Simulation summary

crystal; symmetry; system; functional; remark; result
PtPd3Ga4; R3; Zn substituting for Ga (next to 6 Ga, 6 Pd and 1 Pt), 1 in 16; r2SCAN+SOC; doubtful: the k-mesh, or the interpolation on it, may be too coarse; density of states within about 0.4 eV of the Fermi level 0.304 states/eV per atom
Mg-Zn-Ga compound Mg3Zn8Ga; Cm; neutral missing Zn atom (site 2 of 4), 36-atom cell; OFR2; -; density of states within about 0.4 eV of the Fermi level 0.294 states/eV per atom
Ti-Pt-Cu compound TiPt2Cu; P4/mmm; Li dopant on a Cu site, 1 in 8; r2SCAN; -; density of states within about 0.4 eV of the Fermi level 0.418 states/eV per atom
Yb-Co-In compound YbCoIn5; P4/mmm; -; r2SCAN+SOC; doubtful: the average over energy may be far from the value at the Fermi level itself, and can even change the other way; density of states within about 0.4 eV of the Fermi level 1.495 states/eV per atom
FeCo4Pt5; Pmmm; -; PBEsol; -; "density of states within about 0.4 eV of the Fermi level 1.109 states/eV per atom; spin polarisation near the Fermi level -52.28 %; largest spin moment on one atom 2.952 μB"
Sc-Hf-Zn compound ScHf3Zn8; P3m1; neutral missing Zn atom (site 2 of 4), 36-atom cell; HSE06; -; density of states within about 0.4 eV of the Fermi level 0.651 states/eV per atom
Ti-Fe-Zn compound Ti3Fe2Zn; P4/mmm; -; PBEsol; -; density of states within about 0.4 eV of the Fermi level 0.656 states/eV per atom
Sc3Hf2N4; C2/m; -; r2SCAN+SOC; -; density of states within about 0.4 eV of the Fermi level 0.330 states/eV per atom
silver antimony telluride (AgSbTe2); P-3m1; -; r2SCAN+D3(BJ); -; density of states within about 0.4 eV of the Fermi level 0.472 states/eV per atom
Ba-Au-In compound BaAuIn3; Fmm2; -; r2SCAN; -; density of states within about 0.4 eV of the Fermi level 0.407 states/eV per atom
V-Cu-Ni compound V2CuNi; C2/m; -; PBEsol; -; density of states within about 0.4 eV of the Fermi level 1.037 states/eV per atom
Ca-Pd-Cu compound CaPd6Cu6; C2/m; neutral missing Pd atom (site 2 of 3), 26-atom cell; HISS; -; density of states within about 0.4 eV of the Fermi level 0.193 states/eV per atom